Ag3Ta [No. 221]
functional: MACE-MPA-0 (machine-learned potential)
remark: without LO-TO splitting
highest Γ-point phonon frequency: 134 cm-1

white tin (Sn), (001) plane strained biaxially by +3%
functional: GGA-PBEsol
remark: without LO-TO splitting
highest Γ-point phonon frequency: 110 cm-1
experimental value: Sn (β-Sn, I41/amd): highest zone-centre phonon 126.6 cm⁻¹ (Γ5 mode, zero-pressure value of fit to pressure data, Raman spectroscopy)

wurtzite CdSe [No. 186]
functional: GGA-PBEsol
remark: without LO-TO splitting
highest Γ-point phonon frequency: 185 cm-1

Ge4Sr [No. 139]
functional: MACE-MPA-0 (machine-learned potential)
remark: without LO-TO splitting
highest Γ-point phonon frequency: 168 cm-1

ZrNi2Sn [Fm-3m]
functional: PET-OMAD-S (machine-learned potential)
remark: without LO-TO splitting
highest Γ-point phonon frequency: 191 cm-1

C2SiTi [No. 160]
functional: PET-MAD-S 1.6+D3(BJ) (machine-learned potential)
remark: without LO-TO splitting
highest Γ-point phonon frequency: 799 cm-1

AlP4Sb3 [No. 115]
functional: GGA-PBEsol
remark: without LO-TO splitting
highest Γ-point phonon frequency: 419 cm-1

GeHfNi [No. 216]
functional: GGA-PBEsol
remark: without LO-TO splitting
highest Γ-point phonon frequency: 250 cm-1

C4HfTa3 [No. 139]
functional: GGA-PBEsol
remark: without LO-TO splitting
highest Γ-point phonon frequency: 652 cm-1

ordered In0.5Al0.5P [No. 115]
functional: GGA-PBEsol
remark: without LO-TO splitting
highest Γ-point phonon frequency: 422 cm-1

rock salt NZr, under 2.5 GPa pressure
functional: PET-OMAD-S (machine-learned potential)
remark: without LO-TO splitting
highest Γ-point phonon frequency: 514 cm-1

C15 ZrMo2 [Fd-3m]
functional: PET-OMat-S (machine-learned potential)
remark: without LO-TO splitting
highest Γ-point phonon frequency: 322 cm-1